Calculations on ZnSr2Se2F2 (P-4m2, tetragonal) with SevenNet-l3i5 (machine-learned potential) yield a formation energy of -2.47 eV/atom.
Calculations on Zn2AuTa (Fm-3m, cubic) with SCAN+rVV10 yield an electronic density of states near the Fermi level (within about 0.2 eV) of 0.618 states/eV per atom and an average band velocity magnitude at EF of 3.485 10⁵ m/s.
With SevenNet-l3i5 (machine-learned potential), we obtain for Al4Co4SiGe3 (I4mm, tetragonal) a formation energy of -0.41 eV/atom.
Calculations on AlAuLiCa (Cmc2_1, orthorhombic) with hybrid DFT (HSE06) yield a computed band gap of 0.00 eV.
Calculations on BiLiRb2 (Cmcm, orthorhombic) with DFT (r2SCAN) (remark: doubtful) yield a harmonic mean of the directional hole effective masses of 2.504 m_0.
Calculations on Sn2ZrSe4Te2 (P3m1, trigonal) (+0.75% (0001) biaxial strain) with r2SCAN+D3(BJ) yield a wavenumber of the lowest-lying optical phonon at the Brillouin zone centre (negative if imaginary) of 16.62 1/cm.
Calculations on AlIn3N3P (P3m1, trigonal) with DFT (PBEsol) yield a volume of 16.5 A^3/atom.
Calculations on SnMg2GeP4 (I-4, tetragonal) with MS-B86bl yield a computed band gap of 1.92 eV.
With DFT (PBEsol), we obtain for ReLaSi2 (Cmcm, orthorhombic) a formation energy of -0.57 eV/atom.
Calculations on TlKSeS (Ima2, orthorhombic) (uniaxial strain ∥ [010]: +0.75%) with hybrid DFT (HSE06) yield a computed band gap of 2.12 eV.
With r2SCAN+SOC, we obtain for RhMoTa6 (Cmmm, orthorhombic) a computed band gap of 0.00 eV.
With DFT (PBEsol), we obtain for Ru4FeMnTa2 (I4/mmm, tetragonal) a net magnetization of 0.96 Bohr magnetons per atom.
With HSE12, we obtain for Mg3BeTeS3 (R3m, rhombohedral) (remark: without LO-TO splitting) a top zone-centre optical mode of 485 1/cm.
Calculations on Pb4Te2Br3Cl (Cm) with MS-B86bl (remark: doubtful: it includes the strain energy of another functional's geometry) yield a ΔH_mix relative to Pb2TeBr2 (R-3m) and Pb2TeCl2 (R-3m) of -0.501 meV per atom.
With DFT (r2SCAN), we obtain for Cu2NiSc3 (Cmmm, orthorhombic) (-3% (001) biaxial strain) (remark: doubtful) an E_strain of 13.70 meV per atom.
Calculations on AlGa5P4As2 (P3m1, trigonal) (uniaxial strain ∥ [11-20]: +1%) with hybrid DFT (HSE06) yield a computed band gap of 1.08 eV.
Calculations on AlScAg2O4 (P-3m1, trigonal) (superlattice with 1/1 periodicity) with DFT (PBEsol) yield a static k value of 11.9.
With hybrid DFT (HSE06), we obtain for FeCu2SiS4 (I-42m, tetragonal) (remark: not the ground state) a formation energy of -0.69 eV/atom.
With DFT (LDA), we obtain for antiperovskite Ca3SnO (Pm-3m) a wavenumber of the lowest-lying optical phonon at the Brillouin zone centre (negative if imaginary) of 122.3 1/cm.
With r2SCAN+rVV10, we obtain for ZnNb (P2_1/m, monoclinic) (fixed MoZn cell) a computed band gap of 0.00 eV.
Calculations on AuAgNb (P6_3/mmc, hexagonal) with MACE-MPA-0 (machine-learned potential) yield a shear modulus (VRH average) of 52.66 GPa, a Hill Young's modulus EH of 142.1 GPa, a C11 of 249.9 GPa, a C12 of 120.7 GPa, a C13 of 89.86 GPa and a C33 of 310.9 GPa.
With TPSS, we obtain for MgZrIrCo (F-43m) (+1.5% biaxial strain in the (110) plane) an electronic density of states near the Fermi level (within about 0.2 eV) of 0.344 states/eV per atom and an average band velocity magnitude at EF of 3.264 10⁵ m/s.
Calculations on Pd4Ru2Sc3Zr3 (I4/mmm, tetragonal) with TM yield a volume of 17.6 A^3/atom.
Calculations on YLaC4 (Cmmm, orthorhombic) with DFT (PBEsol) yield an electronic density of states near the Fermi level (within about 0.2 eV) of 0.297 states/eV per atom.